Within r2SCAN meta-GGA, AuLaNi2Y [Amm2] (SL with (m, n) = (3, 3)) is found to have an average distance from Y to its 10 nearest neighbors of 3.019 angstrom.